Calculated properties

| formula | system | theory | remark | binding energy of the most easily removed Li atom [eV] | extraction voltage of the most weakly bound Li atom [V] |
|---|---|---|---|---|---|
| γ-LiBO2 | element: Li | r²SCAN | may include the filling of a band | 5.29 | 5.29 |